Calculated properties

- N,N-dimethylsilylamine adsorbed on clean Ru(10-10), coverage 1.09 per nm², reacted: split into SiC2H6N (on Ru) and 3 × H (on Ru), 3 Si-H bonds opened: r2SCAN+rVV10 net atomic (Bader) charge on the original adsorbate atoms -0.32 e, Δφ upon adsorption -0.61 eV